DFT results

NaVO2 (C2/m), neutral oxygen vacancy, under +1.5% of biaxial strain in the (001) plane ({0001} on the underlying hexagonal axes), 36-atom cell by PBEsol (remark: not the ground state; doubtful) -> net spin moment of the cell 18 μB
FeSbO4 (iron(III) antimonate) (I41md), (110) surface plane, 4.7 Å film by PBE -> mean distance to the nearest neighbour 1.919 Å, distance between the film's outermost nuclei 4.382 Å, shortest distance between two atoms 1.882 Å
In5P3Sb2 (Imm2), (100) surface, 6.5 Å film by PBEsol -> ionization potential 4.99 eV
ordered Cd0.8Zn0.2S0.6Se0.4 (Cm) by PET-OMat-S (machine-learned potential) -> volume 26.2 Å³ per atom
ordered NaCl0.75Br0.25 (Immm), neutral bromine vacancy, under -0.75% of biaxial strain in the (100) plane, 32-atom cell by PBE -> mean outward shift of the defect site's first shell of neighbours -0.060 Å, largest shift of a host atom 0.080 Å
SiO2 (silicon dioxide) (P6222) by r²SCAN -> calculated band gap 6.29 eV [lab value: SiO2 (quartz, P3121): band gap = 9.0 eV (approximate)]
CdO (cadmium(II) oxide) (P42/mnm), (100) surface plane, 9.2 Å film by PBEsol -> ionization potential 5.63 eV
K2PtCl4 (potassium chloroplatinite) (P4/mmm), neutral platinum vacancy, 28-atom cell by LDA -> net spin moment of the cell 2 μB, largest spin moment on one atom 0.350 μB
Mg3Sn(0001) surface (P63/mmc), 10.3 Å film by LDA -> density of states within about 0.2 eV of the Fermi level 0.360 states/eV per atom
TaVC (P-3m1), Zr substituting for V, 1 in 8 by PBEsol -> density of states within about 0.4 eV of the Fermi level 0.514 states/eV per atom
Ba3GaN3(0001) surface (P63/m), 11.4 Å film by vdW-DF-C09 -> ionization potential 2.33 eV
Sc3Al2N5 (R-3m), In substituting for Al, 1 in 8 by PBE0 -> calculated widest gap near the Fermi level 2.119 eV, calculated gap between filled and empty levels 2.119 eV
ordered Sn0.5Ge0.5Se0.5Te0.5 (Pm) by rVV10 -> calculated widest gap near the Fermi level 0.416 eV, calculated gap between filled and empty levels 0.416 eV
Sb2SSeTe, neutral selenium vacancy in a sheet, 35-atom cell by PBE (remark: doubtful) -> electron affinity 4.89 eV
BaTe3 (barium tritelluride) (P-421m), (100) surface plane, 7.9 Å film by HSE06 -> ionization potential 5.69 eV
H4CdZnO4 (P2/m), neutral O vacancy (1-fold site), 30-atom cell, from the pure elements by LDA (remark: doubtful: it includes the strain energy of another functional's geometry) -> formation energy 3.64 eV